Simulation summary

KAgAlGaS₄ (space group #82) / SevenNet-0 (machine-learned potential) / formation energy -0.80 eV per atom
In₃Ga₃S₃TeSe₂ (space group #157) / r2SCAN+D3(BJ) / density 4.883 g/cm³ / mean distance to the nearest neighbour 2.519 Å / lattice constant a 6.666 Å / lattice constant c 8.266 Å / mean distance from Se to its 3 nearest neighbours 2.593 Å / mean distance from Te to its 3 nearest neighbours 2.770 Å